formula  symmetry  case  functional  result
Ag2 As1 O8 P1 Sr2  Amm2  -  r2SCAN  lattice constant a 7.176 Å; lattice constant b 5.983 Å; lattice constant c 9.540 Å; density 5.066 g/cm³; mean distance to the nearest neighbour 1.843 Å
yttrium cobalt phosphide (YCo<sub>2</sub>P<sub>2</sub>)  I4/mmm  -1.6% (100) biaxial strain  AM05  net moment 0.2 μB per atom
Y-Sc-Ag compound YScAg  I4mm  -  SevenNet-l3i5 (machine-learned potential)  energy of formation -0.2 eV per atom
CsNO2  Imm2  -  revPBE0  computed band gap 5.3 eV